With HSE06@PBE, we obtain for a (11-20) slab of NaNCO (space group R3m) (film thickness 6.9 Å) a calculated band gap of 5.91 eV.